First-principles data

Q: What does GGA-PBEsol give for HfZr2TiO8 [No. 6] (biaxial ε∥ = -0.75%, (100) plane)?
A: The mean atomic volume is 11.0 A^3/atom.

Q: What does GGA-PBE give for AgCu3Al [R3m]?
A: The mean atomic volume is 14.0 A^3/atom.

Q: What does LDA give for Cd2InN [No. 63] (remark: doubtful: it relaxed to a cell whose proportions differ from the given one's by over 8%)?
A: The mean atomic volume is 18.2 A^3/atom.

Q: What does GGA-PBEsol give for InGaAlN3 [No. 36] (biaxial ε∥ = +1.5%, (010) plane)?
A: The mean atomic volume is 12.5 A^3/atom.